{"formula": "MgNi4P2", "sg": "#166", "case": "(11-20) surface plane, film thickness 5.6 Å", "xc": "r²SCAN+rVV10", "work function [eV]": 4.66}
{"formula": "ordered Sr0.5Ca1.5Zn", "sg": "#99", "case": "(1 1 0) surface plane, film thickness 7.9 Å", "xc": "r²SCAN", "work function [eV]": 2.85}
{"formula": "Zr2SSeTe2", "sg": "#6", "case": "two-dimensional structure, number of layers: 3", "xc": "r²SCAN+rVV10+SOC", "work function [eV]": 4.95}
{"formula": "ZrS", "case": "(100) film, about 9 Å thick, with O for the outermost S", "xc": "HISS", "work function [eV]": 3.21}